Simulation summary

tetragonal RuO2 (P42/mnm, tetragonal), P_O, 1 in 16 by PBE (remark: doubtful: it includes the strain energy of another functional's geometry) → substitution energy 3.25 eV
tetragonal CsOs2O6 (I41/amd, tetragonal), Rb_Cs, 1 in 4 by PBE → substitution energy 0.09 eV
FeGa (Pm-3m), Pb substituting for Ga, 1 in 16 by r2SCAN (remark: doubtful) → substitution energy 2.02 eV
orthorhombic Hf3WSi8 (Amm2, orthorhombic), Zr_Hf (site 2 of 2), 1 in 12 by PET-OMat-S (machine-learned potential) (remark: doubtful: the cells may differ in a second way, such as a distortion that only some of them made, so their differences needn't come from the stated change) → substitution energy -0.46 eV
hexagonal LiBC (P63/mmc, hexagonal), Ag_Li, 1 in 18 by PBE → substitution energy 2.93 eV
A15 Nb3Sn (Pm-3n, cubic), Al_Sn, 1 in 8 by r2SCAN → substitution energy 0.02 eV
zinc-blende AlN, Cd_Al, 1 in 27 by revPBE+D3 (remark: doubtful: it includes the strain energy of another functional's geometry) → substitution energy 5.77 eV
orthorhombic ordered Sc0.5In0.25Al0.25N (Pmm2, orthorhombic), Cd_Al, 1 in 4 by MACE-MPA-0 (machine-learned potential) → substitution energy 3.00 eV
orthorhombic SnGeTiSiO8 (Imm2, orthorhombic), P_O (next to 1 Ge, 1 Si and 1 Ti), 1 in 24 by r2SCAN (remark: doubtful: it includes the strain energy of another functional's geometry) → substitution energy 6.51 eV
Sb2SeSTe (P2/m), Al substituting for Sb (next to 2 S, 1 Se and 3 Te), 1 in 16 by PBE+D3(BJ) (remark: doubtful) → substitution energy -1.09 eV
rhombohedral Mg4GaBi (R-3m, rhombohedral), Ag_Mg (10-fold site), 1 in 16 by PBEsol → substitution energy 0.15 eV
trigonal In3Al3P2Sb4 (P3m1, trigonal), N_P (next to 4 In), 1 in 6 by PET-OMat-S (machine-learned potential) → substitution energy 1.57 eV